Computed values

According to LDA, trigonal Ge2PbC3 (P3m1) has a formation energy of 0.93 eV/atom. At the PBEsol level, trigonal Ga2CO (P3m1) (-0.5% [11-20] uniaxial strain) shows a volume of 12.3 Å^3/atom.